First-principles data

Ge2SiN4 in P21/m, (10-1) surface; r2SCAN (remark: may be polar); surface formation energy: 2.10 J/m2
CaSi4O9 in P321, (11-21) surface; r2SCAN; surface formation energy: 0.97 J/m2
Cr3Nb9S16 in P21, (012) surface; r2SCAN; surface formation energy: 1.27 J/m2
tetragonal scandium(III) molybdate in P-421m, (201) facet; r2SCAN; surface formation energy: 0.37 J/m2
hexagonal molybdic anhydride in P63/m, (10-10) facet; r2SCAN; surface formation energy: 0.22 J/m2
monoclinic Zr3O3N2 in C2/c, (11-2) facet; r2SCAN; surface formation energy: 1.08 J/m2
trigonal AuCuTbAs2 in P3m1, (01-11) facet; r2SCAN; surface formation energy: 0.48 J/m2
cubic Pt15Rh4Ti13N6 in Pm-3m, (100) facet; r2SCAN; surface formation energy: 2.07 J/m2
SrLaAlTiO6 in R3, (11-20) surface; r2SCAN; surface formation energy: 1.45 J/m2
Be2SiC2 in P63cm, (21-30) surface; r2SCAN; surface formation energy: 2.45 J/m2
trigonal AlNH3PO4 in P3, (01-11) facet; r²SCAN+rVV10 (remark: may be polar); surface formation energy: 0.97 J/m2
orthorhombic TaAu2CuTe4 in Pma2, (001) facet; r²SCAN+rVV10; surface formation energy: 0.47 J/m2
hexagonal Zr4C2PCl2 in P63/mmc, (0001) facet; PBEsol; surface formation energy: 0.01 J/m2
trigonal Cd4La2K3As3Se4 in P-3m1, (01-14) facet; r2SCAN; surface formation energy: 0.36 J/m2
hexagonal Ir2Mg in P63/mmc, (11-23) facet; r2SCAN; surface formation energy: 2.09 J/m2
tetragonal BeHgTe2 in P-42c, (102) facet; r²SCAN+rVV10; surface formation energy: 0.37 J/m2